Computed values

## 4H-germanium
optPBE-vdW results
wavenumber of the lowest-lying optical phonon at the Brillouin zone centre (negative if imaginary): 49.65 cm⁻¹

## InGaAl2P3Sb (Cm)
r2SCAN+D3(BJ)-ATM results
formation energy: -0.5 eV per atom

## CaMgSe2 (Cmcm)
r2SCAN meta-GGA results
formation energy: -1.8 eV per atom

## Zn2Sn2BiP2As (C2)
HISS results
cell volume per atom: 26 A^3/atom

## Zr3C2 (R-3c)
HSE06 hybrid DFT results
calculated band-gap energy: 0.0 eV

## CuIn5 (P4/mmm)
DFT (PBEsol) results
formation energy: 0.0 eV per atom

## W3Li2 (I4/mmm)
r2SCAN+D3(BJ) results
near-Fermi-level density of states (DOS, window half-width ≈ 0.4 eV): 0.747 states/eV per atom

## PtTiCuAl3 (Pmm2)
DFT (PBEsol) results
bulk elastic modulus: 122 GPa